Computed values

Within MACE-MPA-0 (machine-learned potential), cubic MnRhCoGa [F4̄3m, No. 216] is found to have a formation energy of -0.4 eV/atom.
A 2D slab of monoclinic NbMoS₂Se₂ [C2/m, No. 12] (1 layer) was studied in HSE06+D3(BJ) (remark: doubtful: it includes the strain energy of another functional's geometry), where its formation energy equals -0.8 eV/atom.
Within r2SCAN meta-GGA, silver at the zinc position (site 1 of 3) in monoclinic Mg₂Zn₅O₇ [C2/m, No. 12] (1 in 15) is found to have a substitution energy of 3.8 eV.
Within r2SCAN meta-GGA, a neutral gold antisite on the magnesium site in monoclinic Mg₂Au₃Ag₄ [C2/m, No. 12] (36-atom cell) is found to have a mean outward shift of the defect site's first shell of neighbours of 0.011 Å and a largest shift of a host atom of 0.052 Å.
trigonal Ru₂IrO₆ [P3̄m1, No. 164] was studied in SevenNet-l3i5 (machine-learned potential), where its lowest optical phonon at the zone centre (negative if imaginary) equals 120.7 cm⁻¹.
Within r2SCAN+D3(BJ), chlorine at the oxygen position (4-fold site) in orthorhombic Mg₂BiVO₆ [Cmcm, No. 63] (1 in 24) is found to have a substitution energy of 3.5 eV.
tetragonal RhPtAg [P4/nmm, No. 129] was studied in MN15-L, where its density of states within about 0.4 eV of the Fermi level equals 0.877 states/eV per atom.
ZrNbTaAu2 [Cmcm] was studied in DFT (PBEsol), where its density of states within about 0.4 eV of the Fermi level equals 0.722 states/eV per atom, its shear modulus (Hill average) equals 63.52 GPa, its Young's modulus (Hill average) equals 170.3 GPa, its highest zone-centre vibration of the computed cell equals 207.2 cm⁻¹, its energy of mixing from Nb2TaAu2 and Zr2TaAu2 in the I4/mmm structure equals -6.163 meV/atom and its Poisson's ratio (Hill average) equals 0.340.
the trigonal TiCo₂P₂ (112̄0) surface [P3̄m1, No. 164] (3.6 Å film) was studied in DFT-LDA (remark: doubtful: the result may owe much to the strain of another method's geometry), where its magnetic moment equals 0.4 μB/atom.
Lead at the antimony position (site 2 of 2) in triclinic RbSbS₂ [P1̄, No. 2] (12.5% Pb) was studied in HLE17, where its net spin moment of the cell equals 1.018 μB and its largest spin moment on one atom equals 0.195 μB.
Sc substituting for Hf in HfMoFe4 [F-43m] (1 in 4) was studied in optB88-vdW (remark: doubtful: it includes the strain energy of another functional's geometry), where its substitution energy equals 0.2 eV.
Strontium at the sodium position in tetragonal NaBTiO₄ [I4̄, No. 82] (1 in 5) was studied in HSE06 hybrid DFT, where its lattice constant a equals 4.964 Å, its lattice constant c equals 7.342 Å, its mean distance from the doped site to its 4 nearest neighbours equals 2.517 Å and its change in volume per atom equals 2.011 %.
Molybdenum at the calcium position in monoclinic CaGa₄O₇ [C2/c, No. 15] (1 in 4) was studied in DFT (PBEsol) (remark: doubtful: the moment doesn't fit the electron count, so bands are partly filled on this k-mesh), where its net spin moment of the cell equals 3.778 μB and its largest spin moment on one atom equals 2.240 μB.
A neutral Ni vacancy (next to 6 Al and 4 Ni) in CaNi5Al7 [Imm2] (26-atom cell, from the pure elements) was studied in DFT (PBEsol), where its formation energy equals 2.1 eV.
Within r2SCAN meta-GGA, Ta substituting for Nb in Zr5NbCN5 [P4/mmm] (1 in 4) is found to have a lattice constant a of 3.235 Å, a lattice constant c of 13.77 Å, a mean distance from the doped site to its 6 nearest neighbours of 2.232 Å and a change in volume per atom of -0.087 %.
Within SevenNet-l3i5 (machine-learned potential), lead at the indium position in tetragonal InGa₂AlAs₄ [P4̄2m, No. 111] (1 in 4) is found to have a substitution energy of 0.8 eV.